{"compound": "Tl2NpF6", "space_group": "Cmcm", "method": "r2SCAN+U", "μ0M [T]": 0.22}
{"compound": "EuMgGe", "space_group": "Pnma", "method": "r²SCAN", "μ0M [T]": 1.12, "spin polarisation P(EF) [%]": 100}
{"compound": "NpFeRh₂", "space_group": "P4/mmm", "method": "r²SCAN", "μ0M [T]": 0.072, "spin polarisation P(EF) [%]": -85}
{"compound": "NiSbO₄", "space_group": "Imma", "method": "r2SCAN+U", "μ0M [T]": 0.16}
{"compound": "EuGa₂Sb₂O₇", "space_group": "R32", "method": "r²SCAN", "μ0M [T]": 0.41}
{"compound": "Gd₅Pt₃", "space_group": "P6₃/mcm", "method": "r²SCAN", "μ0M [T]": 2.23, "spin polarisation P(EF) [%]": 31}
{"compound": "MnFe₃", "space_group": "Imm2", "method": "r²SCAN", "μ0M [T]": 2.75, "spin polarisation P(EF) [%]": -53}
{"compound": "Cs3TiCl6", "space_group": "C2/c", "method": "r2SCAN+U+rVV10", "μ0M [T]": 0.036}